Computed values

With PBE, we obtain for a neutral S vacancy in a sheet of AsSbSTe2 (under +1.5% of biaxial strain in its plane, 35-atom cell) (remark: doubtful) an ionisation energy of 5.03 eV.
With LDA, we obtain for a (0001)-oriented LiZn3 surface in P63/mmc (6.6 Å film) (remark: doubtful: it includes the strain energy of another functional's geometry) an E_surf of 1.14 J/m^2.
With PBE, we obtain for a (100)-cut slab of ordered Ga0.5Al0.5N (about 10 Å thick ({11-20} on the underlying hexagonal axes), with Sb for the outermost Al) a mean nearest-neighbour (NN) spacing of 1.906 Å, a vertical distance between the top and bottom atoms of 8.721 Å and a nearest-neighbor distance between a substituted site and the rest of the film of 2.053 Å.
With r2SCAN, we obtain for a neutral O vacancy (next to 1 Hf and 3 Mg) in Mg4HfTiO8 in C2/m (28-atom cell) a mean radial displacement of the defect's first coordination shell (positive outward) of -0.027 Å and a max. displacement of host atoms of 0.128 Å.
With r2SCAN+D3(BJ), we obtain for a sheet of GeCrTe3 in R-3 (2 layers) a largest atomic spin magnetic moment of 3.317 μ_B.
With PBEsol, we obtain for a (010)-oriented Pt5NiGe3Si surface in Amm2 (6.9 Å film) an E_surf of 1.37 J/m^2.
With r2SCAN, we obtain for As substituting for Sn in GeSiCSn in R3m (1 in 7) (remark: doubtful: it includes the strain energy of another functional's geometry) a substitution energy of 1.83 eV.
Calculations on the (11-20) surface of PtCoO2 in R-3m (7.0 Å film) with PBE yield a mean density of states in a window of roughly ±0.2 eV centred on E_F of 0.544 states/eV per atom.
Calculations on the (100) surface of SnSi2Ge3 in I-4m2 (8.2 Å film, hydrogen-capped) with HSEsol yield an ionisation energy of 4.83 eV.
Calculations on Pb substituting for Sn in Au2AgSn in P-6m2 (1 in 8) with PBE yield a mean density of states in a window of roughly ±0.4 eV centred on E_F of 0.439 states/eV per atom.
Calculations on In2Ga3As4Sb in R3m with HSE06 yield a computed band gap of 0.27 eV.
With r2SCAN, we obtain for I substituting for S (next to 3 Mo) in TaMoS4 in P-6m2 (1 in 36) (remark: doubtful: it includes the strain energy of another functional's geometry) a substitution energy of 1.07 eV.